Formula	Case	Method	Remark	Thermochemical threshold Eth(0 K) [eV]
gas-phase dissociative electron attachment e⁻ + Mo(MeCp) → Mo + MeCp⁻	-	r2SCAN-D4//ωB97X-D3(BJ)	not checked against measurements	0.47
gas-phase ion-pair formation e⁻ + InMe3(NCMe) → InMe2(NCMe)⁺ + CH3⁻ + e⁻	NCMe: acetonitrile	B2GP-PLYP-D3(BJ)//ωB97X-D3(BJ)	not checked against measurements	7.55
dissociative electron attachment to gas-phase RuOI yielding I⁻ and RuO	-	CCSD(T)//ωB97X-D3(BJ)	not checked against measurements; some of this molecule's thresholds have a large triples correction; a ground state's spin is unsure	-0.43
gas-phase dissociative ionization e⁻ + WMe4 → WMe3 + CH3⁺ + 2 e⁻	-	PBE0-D3(BJ)//ωB97X-D3(BJ)	not checked against measurements	12.92
dissociative electron attachment to gas-phase CFClBrI yielding I⁻ and CFClBr	-	PBE0-D3(BJ)//ωB97X-D3(BJ)	not checked against measurements	-1.19
gas-phase ion-pair formation e⁻ + Si2H5(NiPr2) → SiH3SiHN(CH(CH3)2)2⁺ + H⁻ + e⁻	parent molecule: (diisopropylamino)disilane	PBE0-D3(BJ)//ωB97X-D3(BJ)	not checked against measurements	8.72
the gas-phase ion-pair formation e⁻ + CoCl2(NHMe2) → CoCl2⁻ + HNMe2⁺ + e⁻	-	PBE0-D3(BJ)//ωB97X-D3(BJ)	not checked against measurements	6.94
gas-phase ion-pair formation e⁻ + SnMe3(NC4H8) → SnMe2(NC4H8)⁺ + CH3⁻ + e⁻	ligand: pyrrolidino	B2GP-PLYP-D3(BJ)//ωB97X-D3(BJ)	not checked against measurements	8.65
gas-phase dissociative electron attachment e⁻ + ZnEt → Zn + C2H5⁻	-	r2SCAN-D4//ωB97X-D3(BJ)	not checked against measurements	0.92
dissociative ionization of gaseous CoH(CO) into Co(CO) + H⁺ + 2 e⁻ by electron impact	-	PBE0-D3(BJ)//ωB97X-D3(BJ)	not checked against measurements	16.63
the gas-phase ion-pair formation e⁻ + NHEt → CH2=NH⁺ + CH3⁻ + e⁻	parent molecule: ethylaminyl radical	CCSD(T)//ωB97X-D3(BJ)	not checked against measurements	10.67
the gas-phase dissociative electron attachment e⁻ + PtI → Pt + I⁻	-	CCSD(T)//ωB97X-D3(BJ)	not checked against measurements; includes a large, rough spin-orbit shift; a ground state's spin is unsure	-0.45
reaction Ru(CO)4(PF3)(g) + e⁻ → Ru(CO)3(PF3)⁻(g) + CO(g)	-	PBE0-D3(BJ)//ωB97X-D3(BJ)	not checked against measurements	-0.59
reaction RuClBr2(g) + e⁻ → RuBr2⁺(g) + Cl(g) + 2e⁻	-	B2GP-PLYP-D3(BJ)//ωB97X-D3(BJ)	not checked against measurements; a ground state's spin is unsure	11.78
the gas-phase ion-pair formation e⁻ + PCl2(NEt2) → PCl(NEt2)⁺ + Cl⁻ + e⁻	-	B2GP-PLYP-D3(BJ)//ωB97X-D3(BJ)	not checked against measurements	6.29
reaction BOCl(g) + e⁻ → BCl⁺(g) + O(g) + 2e⁻	-	r2SCAN-D4//ωB97X-D3(BJ)	not checked against measurements	17.94
gas-phase dissociative ionization e⁻ + ZrCp → Zr + Cp⁺ + 2 e⁻	-	CCSD(T)//ωB97X-D3(BJ)	not checked against measurements; a ground state's spin is unsure; an atom's spin-orbit lowering may be too small	12.42
the gas-phase ion-pair formation e⁻ + SbMe2 → SbMe⁺ + CH3⁻ + e⁻	-	r2SCAN-D4//ωB97X-D3(BJ)	not checked against measurements	10.31
the gas-phase dissociative ionization e⁻ + MgFCl → MgCl + F⁺ + 2 e⁻	-	CCSD(T)//ωB97X-D3(BJ)	not checked against measurements	23.37
gas-phase dissociative electron attachment e⁻ + SiMe3(OAc) → SiMe3 + OAc⁻	-	ωB97M-V//ωB97X-D3(BJ)	not checked against measurements	2.18
dissociative ionization of gaseous MgCl(NCO) into Mg(NCO) + Cl⁺ + 2 e⁻ by electron impact	-	CCSD(T)//ωB97X-D3(BJ)	not checked against measurements	17.66
gas-phase dissociative electron attachment e⁻ + AsCl2(OEt) → AsCl2⁻ + OEt	-	CCSD(T)//ωB97X-D3(BJ)	not checked against measurements; a ground state's spin is unsure; a structure keeps a stray imaginary mode	1.50
dissociative ionization of gaseous SiH2(OH)2 into SiH(OH)2 + H⁺ + 2 e⁻ by electron impact	-	ωB97M-V//ωB97X-D3(BJ)	not checked against measurements	17.50
reaction NbS2(g) + e⁻ → NbS⁻(g) + S(g)	-	PBE0-D3(BJ)//ωB97X-D3(BJ)	not checked against measurements; a ground state's spin is unsure	3.81